Simulation summary

PBEsol0 predicts that AgCuSe (space group Cmcm) (remark: doubtful) has a calculated direct band gap of 1.308 eV.

r2SCAN0 gives Ru4GeSi3 (space group R3) (remark: doubtful: the step to a band edge, which was taken from another method's bands, may not hold here) a calculated direct band gap of 1.472 eV.

LDA predicts that PbMgS2 (lead magnesium sulfide) (space group R3m) (P = 6 GPa) has a calculated direct band gap of 1.423 eV.

PBE0 gives cubic SrF2 (under biaxial strain of -1.5% in the (001) plane) a calculated direct band gap of 9.966 eV.

WC gives Sc3In2Al3N8 (space group Cm) a calculated direct band gap of 1.838 eV.

rev-vdW-DF2 gives AuPF4 (space group Cmmm) (remark: doubtful: it relaxed to a cell whose proportions differ from the given one's by over 8%) a calculated direct band gap of 0.065 eV.

HSE06@PBE gives Pd3P2S8 (space group P-3m1) (uniaxially strained by +3% along [1-100]) a calculated direct band gap of 2.726 eV.

AM05 predicts that Sc3AlN4 (scandium aluminum nitride) (space group Pmmm) (under biaxial strain of +1.5% in the (100) plane) has a calculated direct band gap of 0.185 eV.